Simulation summary

## ordered Hf₀.₅Ti₀.₅S₂ in P2/m, No. 10, at 300 K
r2SCAN+rVV10 results
median mean free path of heat carriers: 37 nm
median group velocity vg of the heat carriers: 2.5 km/s
median lifetime of the phonons responsible for heat conduction: 12 ps

## NaYB₄H₁₆ in C222₁, No. 20
r2SCAN results
enthalpy of formation: -0.33 eV/atom

## ZrP₂S₆ in P4₂/m, No. 84, at 300 K
r2SCAN results
lattice contribution to the thermal conductivity along a within one grain of size 100 nm: 1.2 W/m·K
single-grain lattice thermal conductivity κl (b axis, 100 nm grain): 1.2 W/m·K
lattice thermal conductivity along the c axis within a single 100 nm grain: 1.4 W/m·K

## paracelsian (Al₂BaSi₂O₈), valence-band holes
HSE06 + SOC results
remark: The holes are so heavy that they may hop rather than move in bands, which the calculation assumes
Seebeck coefficient α for a doping density of 1e+18/cm³ at room temperature: 775 uV/K
Seebeck coefficient α for a doping density of 1e+19/cm³ at room temperature: 577 uV/K
Seebeck coefficient α for a doping density of 1e+20/cm³ at room temperature: 378 uV/K
Seebeck coefficient α for a doping density of 1e+21/cm³ at room temperature: 179 uV/K